Calculated properties

* tetragonal Al8 Co1 Hf2 in P4/mmm, no. 123: r2SCAN negative of the reaction energy for F₂ uptake 10.20 eV per molecule, first-step F₂ uptake by mass 13.5 %